Computed values

With PBE, we obtain for GaAlNSb [No. 25] a lowest optical phonon at the zone centre (negative if imaginary) of 97.18 cm⁻¹.